First-principles data

1. orthorhombic Zr$_3$AlN (space group Cmcm, No. 63), Ti-on-Zr substitution (14-fold site), 1 out of 18: optPBE-vdW ΔE$_{sub}$ 0.4 eV
2. tetragonal CaMg$_2$ZnN (space group P4/mmm, No. 123): DFT-PBEsol cell volume per atom 18 Å3/atom
3. CaTiF$_6$, thin (001)-oriented layer, ca. 8 Å thick: HSE12s calculated lowest direct band-gap energy E$_{dir}$ 7.622 eV
4. 4H-SiC (space group P6$_3$mc, No. 186), Na-on-Si substitution (site 2 of 2), 1 out of 16: DFT-r2SCAN total spin moment per cell 1 μB, max. atomic spin moment m$_s$ 0.203 μB
5. hexagonal Ta$_3$S$_4$ (0001) surface (space group P6$_3$/m, No. 176), film thickness 8.3 Å: DFT-PBEsol E$_{surf}$ 1.3 J m⁻²
6. triclinic PdGe$_3$P$_2$ (space group P1, No. 1): r²SCAN+D3(BJ)-ATM calculated electronic band gap 0.0 eV
7. monoclinic Sc$_4$SbTe$_3$S (space group Cm, No. 8): DFT (LDA) mean density of states in a window of roughly ±0.4 eV centred on E$_F$ 0.345 states/eV per atom
8. CaHgBr2 (space group R-3m), (11-20) surface, 4.1 Å film: PET-OMat-S (machine-learned potential) E$_{surf}$ 0.1 J m⁻²
9. monoclinic La$_6$Co$_2$N (space group C2/m, No. 12): DFT-PBEsol (remark: without LO-TO splitting) ω$_{max}$(Γ) 366 1/cm
10. orthorhombic B$_5$N$_4$As (space group Imm2, No. 44): DFT-PBEsol mean density of states in a window of roughly ±0.4 eV centred on E$_F$ 0.035 states/eV per atom
11. orthorhombic GaAl$_3$N$_3$P (space group Amm2, No. 38), neutral antisite N on the P sublattice, 64-atom supercell, referenced to the pure elements: DFT (LDA) (remark: doubtful: it includes the strain energy of another functional's geometry) formation energy E$_f$ -3.6 eV
12. tetragonal NiAgAl$_2$ (space group P4/mmm, No. 123): DFT-HSE06 mean density of states in a window of roughly ±0.4 eV centred on E$_F$ 0.197 states/eV per atom
13. trigonal Au$_2$ZnGa$_2$ (0001) surface (space group P$\bar{3}$m1, No. 164), film thickness 5.3 Å: TASK (remark: doubtful) work function Φ 4.2 eV
14. orthorhombic Ti$_3$Ir (0 1 0) surface (space group Immm, No. 71), film thickness 4.4 Å: DFT (LDA) work function Φ 3.8 eV
15. orthorhombic Au$_5$Cu$_6$Zn (space group Immm, No. 71), Ga-on-Au substitution (site 2 of 3), 1 out of 15: PET-MAD-S 1.6 (machine-learned potential) ΔE$_{sub}$ -0.1 eV
16. rutile VO$_2$: BEEF-vdW mean density of states in a window of roughly ±0.4 eV centred on E$_F$ 0.537 states/eV per atom, spin polarization around the Fermi energy 89.49 %, max. atomic spin moment m$_s$ 1.060 μB